Computed values

Compound & Symmetry & Theory & Volume per atom [Å³/atom] \\
\hline
Fe$_{6}$SnSi (iron tin silicide) & P4/mmm & r2SCAN & 13 \\
Ge5Te6 & C2 & r2SCAN & 31 \\
Sc2Mg2Ni & I4/mmm & r2SCAN+rVV10 & 20 \\
intermetallic YZr$_{2}$Sn & P4/mmm & r2SCAN & 24 \\